Calculated properties

We ran HSE06 on V2Si2O7 (space group P-1) and found that its Λ_50 at 300 K (phonon BTE, HSE06) is 20.5 nm and its proportion of heat-carrying phonon scattering due to 4-phonon interactions at 300 K (Peierls-Boltzmann equation, HSE06 hybrid functional) is 15.2 %.
We ran HSE06 on Mn3Ga2O8 (space group C2/m) and found that its Λ_50 at 300 K (phonon BTE, HSE06) is 64.5 nm and its proportion of heat-carrying phonon scattering due to 4-phonon interactions at 300 K (Peierls-Boltzmann equation, HSE06 hybrid functional) is 11.4 %.
When orthorhombic CrVO4 is calculated with HSE06, the Λ_50 at 300 K (phonon BTE, HSE06) is 74.4 nm and the proportion of heat-carrying phonon scattering due to 4-phonon interactions at 300 K (Peierls-Boltzmann equation, HSE06 hybrid functional) is 3.2 %.
We ran HSE06 on Y5CuS4 (space group C2/m) and found that its Λ_50 at 300 K (phonon BTE, HSE06) is 76.5 nm and its proportion of heat-carrying phonon scattering due to 4-phonon interactions at 300 K (Peierls-Boltzmann equation, HSE06 hybrid functional) is 7.7 %.
We ran HSE06 on ZnCoFe4O8 (space group F-43m) and found that its Λ_50 at 300 K (phonon BTE, HSE06) is 147.8 nm and its proportion of heat-carrying phonon scattering due to 4-phonon interactions at 300 K (Peierls-Boltzmann equation, HSE06 hybrid functional) is 4.7 %.
We ran HSE06 on Ca2Sc2Pb2O (space group I4/mmm) and found that its Λ_50 at 300 K (phonon BTE, HSE06) is 35.7 nm and its proportion of heat-carrying phonon scattering due to 4-phonon interactions at 300 K (Peierls-Boltzmann equation, HSE06 hybrid functional) is 12.2 %.
We ran HSE06 on VOF (space group Pmn21) and found that its Λ_50 at 300 K (phonon BTE, HSE06) is 26.6 nm, its proportion of heat-carrying phonon scattering due to 4-phonon interactions at 300 K (Peierls-Boltzmann equation, HSE06 hybrid functional) is 4.2 % and its HSE06 isotope effect P = κ_pure/κ_nat − 1 on the lattice thermal conductivity at 300 K is 0.13 %.
We ran HSE06 on PbMn2O6 (space group P-31m) and found that its Λ_50 at 300 K (phonon BTE, HSE06) is 101.4 nm and its proportion of heat-carrying phonon scattering due to 4-phonon interactions at 300 K (Peierls-Boltzmann equation, HSE06 hybrid functional) is 3.0 %.